Simulation summary

According to r²SCAN, magnesium cyanamide [R-3m] (+2% [0001] uniaxial strain) has a calculated VBM–CBM gap of 4.05 eV.
According to WC, La3Au3Bi2SbH3 [R3] has a calculated VBM–CBM gap of 0.26 eV.